DFT-r2SCAN predicts that BaMg3Se4 (Pm-3m) has a formation energy from the elements of -1.37 eV/atom. DFT-HSE06 gives TiAl3 (Pm-3m) (at 12 GPa) an atomic volume of 14.2 Å^3/atom. MACE-MPA-0 (machine-learned potential) gives TaVCu<sub>6</sub>Zn<sub>4</sub> (I4/mmm, tetragonal) (P = 20 GPa) (remark: without LO-TO splitting) a highest-frequency Γ mode without LO–TO splitting of 280 cm-1. AM05 predicts that Cs<sub>3</sub>Rb<sub>3</sub>H<sub>3</sub>Br<sub>2</sub>Cl (Cm, monoclinic) has a calculated electronic band gap of 3.23 eV. HSE06+D3(BJ) gives ZrTeS<sub>4</sub> (P2/m, monoclinic) a calculated direct band gap of 1.434 eV and a directionally averaged hole effective mass (harmonic mean) of 0.190 mₑ. DFT-PBEsol predicts that Cr4Ru (I4/m) (+1% biaxial strain in the (001) plane) has a calculated electronic band gap of 0.00 eV. DFT-PBEsol predicts that Ba<sub>2</sub>TiFeO<sub>6</sub> (Fm-3m, cubic) (remark: doubtful) has a formation energy from the elements of -2.59 eV/atom. DFT-r2SCAN predicts that RuIr<sub>5</sub> (Cmmm, orthorhombic) (+2% (001) biaxial strain) has a distance from ruthenium to the furthest atom in its first coordination sphere of 2.743 Å and a perpendicular strain ε<sub>⊥</sub> along the (001) normal of -1.544 %.